Q: What does DFT-HSE06 give for Ni_{Ru} (next to 1 Ag, 7 Al, 2 Co and 4 Ru) in Ru3CoAgAl5 (Cm) (1 of 9 replaced)?
A: The density of states within about 0.4 eV of the Fermi level is 0.233 states/eV per atom, the spin polarisation near the Fermi level is 0.18 %, the net spin moment of the cell is 9.338 μB and the largest spin moment on one atom is 2.474 μB.

Task: estimate the DFT-r2SCAN result for Pt_{Ir} in Hf2TaIr (P4/mmm) (1 of 8 replaced).
Answer: density of states within about 0.4 eV of the Fermi level 0.783 states/eV per atom

Task: estimate the DFT-r2SCAN result for Vac_{Rh} (q = 0) in VRh3 (P63/mmc) (24 atoms/cell).
Answer: density of states within about 0.4 eV of the Fermi level 0.813 states/eV per atom

Q: What does DFT-PBEsol give for La2IrRh2Hg (C2/m)?
A: The density of states within about 0.4 eV of the Fermi level is 0.677 states/eV per atom, the highest zone-centre vibration of the computed cell is 235.7 cm⁻¹ and the energy of mixing from La2Rh3Hg and La2Ir3Hg in the R-3m structure is -1.770 meV/atom.

Q: What does HSE03 give for Ti_{Ca} in Ca2PdIn8 (P4/mmm) (12.5% Ti doping)?
A: The density of states within about 0.4 eV of the Fermi level is 0.403 states/eV per atom.

Q: What does r²SCAN+SOC give for Sb_{Ge} (q = 0) in Sr5Ge2Sb (Fmmm) (32 atoms/cell)?
A: The density of states within about 0.4 eV of the Fermi level is 0.322 states/eV per atom.

Q: What does DFT (LDA) give for YSc3Ni4 (R-3m)?
A: The density of states within about 0.4 eV of the Fermi level is 0.694 states/eV per atom.

Task: estimate the vdW-DF2 result for Ga_{Ni} (next to 4 Fe and 8 Ni) in Fe4Pt4Ni5 (P-1) (1 of 10 replaced).
Answer: density of states within about 0.4 eV of the Fermi level 1.018 states/eV per atom, spin polarisation near the Fermi level -39.42 %, net spin moment of the cell 28.95 μB and largest spin moment on one atom 2.733 μB